- m-hafnium oxide, C interstitial defect (Cᵢ), M_tot = 1 μ_B at q = -3, M_tot = 0 μ_B at q = -4, metastable state at q = -3: HISS (remark: one charge is never the lowest (negative U); the same atoms are lower as another defect; an unsure charge correction; such barriers missed their lab check, and real ones can be far lower) classical electron-capture energy barrier from the crossing of the configuration-coordinate curves, initial charge -3 0.06 eV, ΔEb for e⁻ capture (Marcus), initial charge state -3 0.07 eV
- beta-silicon nitride [P6₃/m, #176], Au-for-Si substitution (AuSi), spin magnetic moments of 1 and 0 μB in charge states 0 and -1, respectively: HISS (remark: the spin is unsure; from an extrapolated curve; such barriers missed their lab check, and real ones can be far lower) Eb,p (classical, CC diagram, q = -1 before capture) 0.47 eV